First-principles data

compound, symmetry, method, remark, bulk modulus [GPa]
Rb6TeSe5, "P31m, trigonal", SevenNet-0+D3(BJ) (machine-learned potential), doubtful: it relaxed to a cell whose proportions differ from the given one's by over 8%, 18
WIr8, I4/mmm, PET-MAD-S 1.6 (machine-learned potential), -, 277
Ra2CaSeO6, "Fm-3m, cubic", PET-MAD-S 1.6 (machine-learned potential), -, 111
Hf2W2C3Si, P63/mmc, MACE-MPA-0 (machine-learned potential), -, 245